Crystal  System  Functional  Remark  Result
amorphous InGaZnO4 with a low mass density of 5.53 g cm⁻³  In atom (neighbours O at 2.01, 2.01, 2.03, 2.23 and 2.27 Å; nearest metal In at 3.08 Å), non-defective cell, melt-quench realization 5  LAK ΔSCF on r2SCAN geometries  not checked against measurements; a learned potential made the glass  core-level In 3d binding-energy shift (relative to its element's mean in the defect-free film) -0.14 eV
amorphous In-Zn oxide (In:Zn = 1:1)  In atom (neighbours O at 2.10, 2.21, 2.28, 2.37 and 2.45 Å; H at 1.84 Å; nearest metal In at 3.12 Å; 1.84 Å from the defect) at interstitial H (charge -1; as H on metal; nearest metals In at 1.8 Å, Zn at 1.9 Å, In at 2.5 Å, In at 2.8 Å and Zn at 2.8 Å)  HSE06 ΔSCF on r2SCAN geometries  not checked against measurements; a learned potential made the glass; usually not the lowest form at this charge; without the cell's charged background, about 0.2 eV higher per unit of positive charge  core-level In 3d binding-energy shift (relative to its element's mean in the defect-free film) 0.18 eV
In-Ga-Zn oxide (amorphous, 3:1:2 metal atomic ratio)  In atom (with a share of the trapped electrons; neighbours O at 2.03, 2.17 and 2.17 Å; nearest metal In at 2.67 Å; 4.28 Å from the defect) at interstitial H (charge -1; as a hydroxyl; nearest metals Zn at 2.5 Å, Ga at 2.6 Å, Zn at 2.6 Å, Zn at 2.6 Å and In at 2.7 Å)  HSE06 ΔSCF on r2SCAN geometries  not checked against measurements; a learned potential made the glass; it may ionize in a larger cell; metals trap two of the electrons, and in HSE06 such forms are almost never as stable as charge +1; includes a lasting rearrangement of the glass; without the cell's charged background, about 0.2 eV higher per unit of positive charge  core-level In 3d binding-energy shift (relative to its element's mean in the defect-free film) -0.39 eV
In2O3 with an amorphous structure  In atom (neighbours O at 2.05, 2.15, 2.15, 2.16 and 2.33 Å; nearest metal In at 3.16 Å; 2.83 Å from the defect) at an O vacancy (charge +2; the missing O was bonded to 3 In; nearest metals In at 2.5 Å, In at 2.7 Å, In at 2.8 Å, In at 2.9 Å and In at 3.6 Å)  r2SCAN ΔSCF  not checked against measurements; a learned potential made the glass; without the cell's charged background, about 0.2 eV higher per unit of positive charge  core-level In 3d binding-energy shift (relative to its element's mean in the defect-free film) 0.43 eV
amorphous In-Ga-Zn oxide (In:Ga:Zn = 2:1:2)  In atom (neighbours O at 2.08, 2.12, 2.14, 2.21 and 2.28 Å; nearest metal Zn at 3.05 Å; 3.85 Å from the defect) at interstitial H (charge +1; as a hydroxyl; nearest metals Ga at 2.3 Å, Zn at 2.4 Å, Ga at 2.5 Å, Ga at 2.9 Å and In at 3.3 Å)  r2SCAN ΔSCF  not checked against measurements; a learned potential made the glass; includes a lasting rearrangement of the glass; without the cell's charged background, about 0.2 eV higher per unit of positive charge  core-level In 3d binding-energy shift (relative to its element's mean in the defect-free film) 0.25 eV
In-Ga-Zn oxide (amorphous, 4:2:3 metal atomic ratio)  In atom (with a share of the trapped electrons; neighbours O at 2.06, 2.21 and 2.24 Å; nearest metal In at 2.84 Å; 4.22 Å from the defect) at interstitial H (charge -1; as a hydroxyl; nearest metals Zn at 2.4 Å, In at 2.6 Å, In at 2.6 Å, In at 3.0 Å and In at 3.0 Å)  HSE06 ΔSCF on r2SCAN geometries  not checked against measurements; a learned potential made the glass; it may ionize in a larger cell; metals trap two of the electrons, and in HSE06 such forms are almost never as stable as charge +1; includes a lasting rearrangement of the glass; without the cell's charged background, about 0.2 eV higher per unit of positive charge  core-level In 3d binding-energy shift (relative to its element's mean in the defect-free film) -0.40 eV
In-Ga-Zn oxide (amorphous, 2:1:1 metal atomic ratio)  In atom (neighbours O at 2.06, 2.09, 2.10, 2.22 and 2.35 Å; nearest metal Ga at 3.12 Å), non-defective cell, melt-quench realization 4  HSE06 ΔSCF on r2SCAN geometries  not checked against measurements; a learned potential made the glass  core-level In 3d binding-energy shift (relative to its element's mean in the defect-free film) 0.14 eV
In-Ga-Zn oxide (amorphous, 10:1:1 metal atomic ratio)  In atom (with a share of the trapped electrons; neighbours O at 2.08, 2.17, 2.19 and 2.20 Å; nearest metal In at 2.92 Å; 2.45 Å from the defect) at an O vacancy holding one H (charge -1; as H on metal; the missing O was bonded to 4 In; nearest metals In at 2.2 Å, In at 2.4 Å, In at 2.5 Å, In at 2.6 Å and In at 2.6 Å)  HSE06 ΔSCF on r2SCAN geometries  not checked against measurements; a learned potential made the glass; it may ionize in a larger cell; metals trap two of the electrons, and in HSE06 such forms are almost never as stable as charge +1; without the cell's charged background, about 0.2 eV higher per unit of positive charge  core-level In 3d binding-energy shift (relative to its element's mean in the defect-free film) -0.32 eV
amorphous In-Ga-Zn oxide (In:Ga:Zn = 5:1:6)  nearest metal to an H on metal at interstitial H (charge -1)  r2SCAN ΔSCF  not checked against measurements; a learned potential made the glass; without the cell's charged background, about 0.2 eV higher per unit of positive charge; some sites include a lasting rearrangement of the glass; most sites probably have a lower form  core-level In 3d binding-energy shift (relative to its element's mean in the defect-free film, mean over 6 sites where that is In) -0.11 eV; core-level In 3d binding-energy shift (relative to its element's mean in the defect-free film, lowest of 6 sites where that is In) -0.53 eV; core-level In 3d binding-energy shift (relative to its element's mean in the defect-free film, highest of 6 sites where that is In) 0.16 eV; core-level Zn 2p binding-energy shift (relative to its element's mean in the defect-free film, mean over 9 sites where that is Zn) 0.08 eV; core-level Zn 2p binding-energy shift (relative to its element's mean in the defect-free film, lowest of 9 sites where that is Zn) -0.16 eV; core-level Zn 2p binding-energy shift (relative to its element's mean in the defect-free film, highest of 9 sites where that is Zn) 0.21 eV
amorphous In-Ga oxide (In:Ga = 2:1)  In atom (neighbours O at 2.11, 2.17, 2.23, 2.26, 2.38 and 2.61 Å; H at 1.86 Å; nearest metal Ga at 3.00 Å; 1.86 Å from the defect) at an O vacancy holding one H (charge -1; as H on metal; the missing O was bonded to 2 In and 1 Ga; nearest metals In at 1.4 Å, In at 1.9 Å, Ga at 2.2 Å, In at 3.4 Å and In at 3.4 Å)  LAK ΔSCF on r2SCAN geometries  not checked against measurements; a learned potential made the glass; metals trap two of the electrons, and in HSE06 such forms are almost never as stable as charge +1; without the cell's charged background, about 0.2 eV higher per unit of positive charge  core-level In 3d binding-energy shift (relative to its element's mean in the defect-free film) -0.42 eV
In-Ga-Zn oxide (amorphous, 4:1:1 metal atomic ratio)  In atom (with a share of the trapped electrons; neighbours O at 2.06, 2.10 and 2.16 Å; nearest metal In at 2.90 Å; 3.69 Å from the defect) at an O vacancy holding one H (charge -1; as H on metal; the missing O was bonded to 4 In; nearest metals In at 1.8 Å, In at 2.0 Å, In at 2.6 Å, In at 2.8 Å and In at 3.4 Å)  LAK ΔSCF on r2SCAN geometries  not checked against measurements; a learned potential made the glass; it may ionize in a larger cell; metals trap two of the electrons, and in HSE06 such forms are almost never as stable as charge +1; without the cell's charged background, about 0.2 eV higher per unit of positive charge  core-level In 3d binding-energy shift (relative to its element's mean in the defect-free film) -0.51 eV
In-Ga-O in the amorphous phase (In:Ga at. ratio 1:2)  In atom (with a share of the trapped electrons; neighbours O at 2.08, 2.13 and 2.26 Å; nearest metal Ga at 2.59 Å; 3.59 Å from the defect) at interstitial H (charge -1; as a hydroxyl; nearest metals In at 2.6 Å, In at 2.7 Å, Ga at 2.9 Å, Ga at 3.0 Å and Ga at 3.2 Å)  HSE06 ΔSCF on r2SCAN geometries  not checked against measurements; a learned potential made the glass; metals trap two of the electrons, and in HSE06 such forms are almost never as stable as charge +1; includes a lasting rearrangement of the glass; without the cell's charged background, about 0.2 eV higher per unit of positive charge  core-level In 3d binding-energy shift (relative to its element's mean in the defect-free film) -0.81 eV
In-Ga-Zn oxide (amorphous, 3:1:1 metal atomic ratio)  In atom (neighbours O at 2.09, 2.14, 2.20 and 2.24 Å; H at 1.82 Å; nearest metal Ga at 3.17 Å; 1.82 Å from the defect) at an O vacancy holding two H (charge +2; as one H on metal and a hydroxyl; the missing O was bonded to 3 In; nearest metals In at 1.8 Å, In at 2.5 Å, In at 2.7 Å, Zn at 3.3 Å and In at 3.5 Å)  HSE06 ΔSCF on r2SCAN geometries  not checked against measurements; a learned potential made the glass; without the cell's charged background, about 0.2 eV higher per unit of positive charge  core-level In 3d binding-energy shift (relative to its element's mean in the defect-free film) 0.18 eV
amorphous In-Ga-Zn oxide (In:Ga:Zn = 2:1:3)  In atom (with a share of the trapped electrons; neighbours O at 2.15, 2.31, 2.35 and 2.40 Å; nearest metal Zn at 2.76 Å; 4.5 Å from the defect) at interstitial H (charge -1; as a hydroxyl; nearest metals Zn at 2.4 Å, Zn at 2.6 Å, In at 2.7 Å, In at 2.7 Å and Zn at 2.8 Å)  r2SCAN ΔSCF  not checked against measurements; a learned potential made the glass; it may ionize in a larger cell; metals trap two of the electrons, and in HSE06 such forms are almost never as stable as charge +1; includes a lasting rearrangement of the glass; without the cell's charged background, about 0.2 eV higher per unit of positive charge  core-level In 3d binding-energy shift (relative to its element's mean in the defect-free film) -0.61 eV
In-Ga-Zn oxide (amorphous, 1:1:2 metal atomic ratio)  In atom (with a share of the trapped electrons; neighbours O at 2.12, 2.20, 2.26, 2.28 and 2.32 Å; nearest metal Ga at 2.93 Å; 3.22 Å from the defect) at interstitial H (charge -1; as a hydroxyl; nearest metals Zn at 2.3 Å, In at 2.5 Å, In at 2.8 Å, Zn at 2.8 Å and Ga at 3.1 Å)  r2SCAN ΔSCF  not checked against measurements; a learned potential made the glass; it may ionize in a larger cell; metals trap two of the electrons, and in HSE06 such forms are almost never as stable as charge +1; includes a lasting rearrangement of the glass; without the cell's charged background, about 0.2 eV higher per unit of positive charge  core-level In 3d binding-energy shift (relative to its element's mean in the defect-free film) -0.74 eV
In-Zn-O in the amorphous phase (In:Zn at. ratio 1:3)  In atom (with a share of the trapped electrons; neighbours O at 2.12, 2.15 and 2.16 Å; nearest metal Zn at 3.12 Å; 3.01 Å from the defect) at interstitial H (charge -1; as a hydroxyl; nearest metals Zn at 2.6 Å, In at 2.7 Å, In at 2.8 Å, Zn at 2.9 Å and Zn at 2.9 Å)  HSE06 ΔSCF on r2SCAN geometries  not checked against measurements; a learned potential made the glass; it may ionize in a larger cell; metals trap two of the electrons, and in HSE06 such forms are almost never as stable as charge +1; without the cell's charged background, about 0.2 eV higher per unit of positive charge  core-level In 3d binding-energy shift (relative to its element's mean in the defect-free film) -0.93 eV